With r2SCAN meta-GGA, we obtain for Hf₂CN (C2/m) a ρ of 13.29 g/cm^3, a mean distance to the closest neighbouring atom of 2.271 Å, a length of lattice vector a of 10.73 Å, a length of lattice vector b of 3.236 Å, a c-axis lattice parameter of 5.602 Å and a β (conventional cell) of 100.0 deg.